First-principles data

| crystal | symmetry | functional | mean Bader charge (Mn) [e] | mean Bader charge (Pd) [e] | mean Bader charge (Ga) [e] |
|---|---|---|---|---|---|
| Ga3MnPd6 | P2_1/m, No. 11 | DFT-r2SCAN | 0.86 | -0.45 | 0.62 |